r²SCAN run on CaW2Al4 in I4/mmm finished: volume = 17.3 Å³ per atom
r²SCAN+rVV10 run on LaPbSbTe in P4/mmm finished: volume = 34.7 Å³ per atom